PBE0-D4//rev-vdW-DF2 gives solid Ga(C8H19Sb)(tBu)3 (C8H19Sb has SMILES C[CH2][Sb]([CH2]C)[C](C)(C)C) (molecular crystal in the P21/c structure, primitive cell of 4 formula units) (remark: the same calculation in rev-vdW-DF2 missed its lab check on differences between like compounds) a static sublimation energy (no vibrations) of 103.3 kJ/mol, a sublimation enthalpy at 298 K (estimated as the static energy minus 2RT) of 98.3 kJ/mol and a D4 dispersion part of the static sublimation energy of 122.2 kJ/mol.
r2SCAN+rVV10//rev-vdW-DF2 predicts that solid Zr(C17H16)(Me)2 (C17H16 has SMILES CC(C)(c1ccc[cH-]1)c1cc[c-]2ccccc12) (molecular crystal in the P-1 structure, primitive cell of 2 formula units) (remark: the same calculation in rev-vdW-DF2 missed its lab check on differences between like compounds) has a static sublimation energy (no vibrations) of 132.0 kJ/mol and a sublimation enthalpy at 298 K (estimated as the static energy minus 2RT) of 127.1 kJ/mol.
r2SCAN+rVV10//rev-vdW-DF2 gives Sc(C$_{5}$H$_{5}$)$_{3}$ (solid) (molecular crystal, space group P212121, 4 formula units per primitive cell, hypothetical packing copied from the Yb analogue) (remark: the same calculation in rev-vdW-DF2 missed its lab check on differences between like compounds) a static sublimation energy (no vibrations) of 123.3 kJ/mol and a sublimation enthalpy at 298 K of 117.8 kJ/mol.
r2SCAN+rVV10//rev-vdW-DF2 gives the sublimation Mn2(C8H19N2)2(NEt2)2(s) → Mn2(C8H19N2)2(NEt2)2(g) (C8H19N2 has SMILES CC[N-]C(C)(C)CN(C)C) (molecular crystal in the P-1 structure, primitive cell of 2 formula units) (remark: the same calculation in rev-vdW-DF2 missed its lab check on differences between like compounds; the crystal's bond lengths may be wrong, to judge by measurements) a static sublimation energy (no vibrations) of 166.8 kJ/mol and a sublimation enthalpy at 298 K (estimated as the static energy minus 2RT) of 161.8 kJ/mol.
r2SCAN-D4//rev-vdW-DF2 gives solid C8H20GeN2O2 (SMILES CN(C)CC[O][Ge][O]CCN(C)C) (molecular crystal structure, sp. gr. P212121, primitive cell containing 8 f.u.) (remark: the same calculation in rev-vdW-DF2 missed its lab check on differences between like compounds) a static sublimation energy (no vibrations) of 90.6 kJ/mol, a sublimation enthalpy at 298 K (estimated as the static energy minus 2RT) of 85.6 kJ/mol and a D4 dispersion part of the static sublimation energy of 53.4 kJ/mol.
rev-vdW-DF2 gives the sublimation 2 HfI4(s) → Hf2I8(g) (chain structure, space group C2/c, 4 formula units per primitive cell) (remark: this method missed its lab check on differences between like compounds; this functional's sublimation energies depend on the pseudopotentials) a static sublimation energy (no vibrations) of 219.4 kJ/mol and a sublimation enthalpy at 298 K of 214.6 kJ/mol.
r2SCAN+rVV10//rev-vdW-DF2 predicts that solid Zr(C13H15)(C7H7) (C13H15 has SMILES CC(C)(C)[c-]1ccc2ccccc21, C7H7 has SMILES C1=CC=C[CH-]C=C1) (molecular crystal, space group P21/c, 4 formula units per primitive cell) (remark: the same calculation in rev-vdW-DF2 missed its lab check on differences between like compounds) has a static sublimation energy (no vibrations) of 137.9 kJ/mol and a sublimation enthalpy at 298 K (estimated as the static energy minus 2RT) of 133.0 kJ/mol.
r2SCAN+rVV10//rev-vdW-DF2 gives the sublimation 1/2 Cu2(C14H25N2O)2(s) → CuC14H25N2O(g) (C14H25N2O has SMILES COC(=NC1CCCCC1)[N-]C1CCCCC1) (molecular crystal in the P21/c structure, primitive cell of 2 formula units) (remark: the same calculation in rev-vdW-DF2 missed its lab check on differences between like compounds) a static sublimation energy (no vibrations) of 363.0 kJ/mol and a sublimation enthalpy at 298 K of 357.1 kJ/mol.
PBE0-D4//rev-vdW-DF2 gives solid Sn(C6H12NS2)2(C4H9)2 (C6H12NS2 has SMILES CCCCN(C)C(=S)[S-], C4H9 has SMILES [CH2-]CCC) (molecular crystal, space group C2/c, 2 formula units per primitive cell) (remark: the same calculation in rev-vdW-DF2 missed its lab check on differences between like compounds) a static sublimation energy (no vibrations) of 167.9 kJ/mol, a sublimation enthalpy at 298 K of 165.0 kJ/mol and a D4 dispersion part of the static sublimation energy of 178.7 kJ/mol.
r2SCAN-D4//rev-vdW-DF2 gives the sublimation 1/4 Zn4(OCH2tBu)4(Et)4(s) → ZnC7H16O(g) (molecular crystal in the P42/n structure, primitive cell of 2 formula units) (remark: the same calculation in rev-vdW-DF2 missed its lab check on differences between like compounds) a static sublimation energy (no vibrations) of 160.0 kJ/mol and a sublimation enthalpy at 298 K of 155.4 kJ/mol.
PBE0-D4//rev-vdW-DF2 gives solid In(CH2SiMe3)3 (CH2SiMe3 has SMILES C[Si](C)(C)[CH2-]) (molecular crystal in the P-1 structure, primitive cell of 2 formula units) (remark: the same calculation in rev-vdW-DF2 missed its lab check on differences between like compounds) a static sublimation energy (no vibrations) of 109.4 kJ/mol, a sublimation enthalpy at 298 K of 104.1 kJ/mol and a D4 dispersion part of the static sublimation energy of 133.0 kJ/mol.
rev-vdW-DF2 predicts that solid W(C3H6N2)(CO)5 (C3H6N2 has SMILES [C-]1=[NH+]CCN1) (molecular crystal in the P-1 structure, primitive cell of 2 formula units) (remark: this method missed its lab check on differences between like compounds; this functional's sublimation energies depend on the pseudopotentials) has a static sublimation energy (no vibrations) of 120.6 kJ/mol, a sublimation enthalpy at 298 K of 114.6 kJ/mol, an energy to separate the crystal into unrelaxed molecules of 126.6 kJ/mol and an energy change of a free molecule on relaxing from its shape in the crystal of -6.0 kJ/mol.
PBE0-D4//rev-vdW-DF2 gives the solid-to-gas conversion of 1/3 Ru$_{3}$(CO)$_{12}$ into RuC$_{4}$O$_{4}$ (molecular crystal in the P21/c structure, primitive cell of 4 formula units) (remark: the same calculation in rev-vdW-DF2 missed its lab check on differences between like compounds) a static sublimation energy (no vibrations) of 170.5 kJ/mol and a sublimation enthalpy at 298 K of 164.2 kJ/mol.
PBE0-D4//rev-vdW-DF2 predicts that the sublimation 1/2 In2(C6H12NO)2(Me)4(s) → InC8H18NO(g) (C6H12NO has SMILES CC([O-])=NC(C)(C)C) (molecular crystal, space group P-1, hypothetical packing copied from the Al analogue) (remark: the same calculation in rev-vdW-DF2 missed its lab check on differences between like compounds) has a static sublimation energy (no vibrations) of 97.6 kJ/mol and a sublimation enthalpy at 298 K of 91.9 kJ/mol.
rev-vdW-DF2 gives solid Hf(C5H4SiMe3)(C7H7) (C5H4SiMe3 has SMILES C[Si](C)(C)c1cc[cH-]c1, C7H7 has SMILES C1=CC=C[CH-]C=C1) (molecular crystal, space group P21/c, 4 formula units per primitive cell, hypothetical packing copied from the Zr analogue) (remark: this method missed its lab check on differences between like compounds; this functional's sublimation energies depend on the pseudopotentials) a static sublimation energy (no vibrations) of 118.9 kJ/mol, a sublimation enthalpy at 298 K of 113.3 kJ/mol, an energy to separate the crystal into unrelaxed molecules of 122.0 kJ/mol and an energy change of a free molecule on relaxing from its shape in the crystal of -3.1 kJ/mol.
rev-vdW-DF2 predicts that the solid-to-gas conversion of 1/2 Al$_{2}$Br$_{6}$ into AlBr$_{3}$ (molecular crystal in the P21/c structure, primitive cell of 2 formula units) (remark: this method missed its lab check on differences between like compounds; this functional's sublimation energies depend on the pseudopotentials) has a static sublimation energy (no vibrations) of 105.3 kJ/mol and a sublimation enthalpy at 298 K of 100.5 kJ/mol.